Compound & Symmetry & Method & P-type doping limit above the valence-band top [eV] & N-type doping limit below the conduction-band bottom [eV] \\
\hline
AgMgZnAlTe4 & I-4 & the study of doping limits (r2SCAN+rVV10, against HSE06's band edges) & 0.50 & 1.10 \\